Calculated properties

formula & case & theory & remark & lg(r/s⁻¹) per free surface site at 150 °C, starting from the gas at a pressure of 1 Torr & lg(r/s⁻¹) per free surface site at 250 °C, starting from the gas at a pressure of 1 Torr & lg(r/s⁻¹) per free surface site at 350 °C, starting from the gas at a pressure of 1 Torr & log10 of the surface reaction rate constant in s⁻¹ at 150 °C, from the adsorbed state & log10 of the surface reaction rate constant in s⁻¹ at 250 °C, from the adsorbed state & log10 of the surface reaction rate constant in s⁻¹ at 350 °C, from the adsorbed state \\
\hline
F-covered amorphous SiO2 (4.1 F atoms/nm²) & ligand transfer F* + In(CH3)3 → CH3* + InF(CH3)2, which hands CH3 to a top Si atom (originally bonded to 3 O and 1 F), in-plane supercell area: 1.45 nm2 & transition-state theory on ωB97M-V//r2SCAN+rVV10 & r2SCAN+rVV10 missed its lab check on barriers; one patch of a glass that a learned potential made; the surface is metastable, as it has a lower form & -9.3 & -7.6 & -6.4 & -5.2 & -2.1 & 0.0 \\